Simulation summary

BiO4Yb (I4_1/amd, #141) was studied in HSE06, where its theoretical density equals 8.345 g/cm³, its avg. NN distance rNN equals 2.020 Å, its unit-cell parameter a equals 7.166 Å, its lattice parameter c equals 6.913 Å and its mean bond length between the Bi site and its 4 nearest neighbours equals 1.976 Å.

BrClSn (Cmmm, #65) was studied in PBEsol, where its me* equals 0.28 m0.

Ag2Sc3 (I4/mmm, #139) was studied in r2SCAN, where its D(E) averaged from about 0.2 eV below to about 0.2 eV above EF equals 1.205 states/eV per atom, its arithmetic mean of the Voigt and Reuss shear moduli equals 17.67 GPa, its Young's modulus (Voigt–Reuss–Hill average) equals 49.05 GPa, its elastic stiffness c11 equals 91.34 GPa, its elastic stiffness c12 equals 53.81 GPa and its elastic stiffness c13 equals 72.58 GPa.

I6Se2Sn5 (C2/m, #12) (on the lattice of Pb5Se2I6) was studied in rev-vdW-DF2, where its me* equals 0.45 m0.

In4AlP4Sb (R3m) (+0.5% uniaxial strain along [0001]) was studied in PBEsol, where its volume equals 26.1 Å^3/atom.

NiOs2PdSn4Ta4 (I-4, #82) was studied in r2SCAN+rVV10, where its formation energy from the elements equals -0.26 eV per atom.

KErO2 (R-3m) (+0.8% uniaxial strain along [0001]) was studied in PBEsol (remark: doubtful: the run may have ended in a false, metastable or unconverged electronic or spin state), where its D(E) averaged from about 0.2 eV below to about 0.2 eV above EF equals 1.429 states/eV per atom, its average Fermi velocity equals 0.480 10⁵ m/s and its spin polarization near the Fermi level equals -100 %.

AlCu2Eu (R-3m, #166) was studied in WC, where its calculated band gap Eg equals 0.00 eV.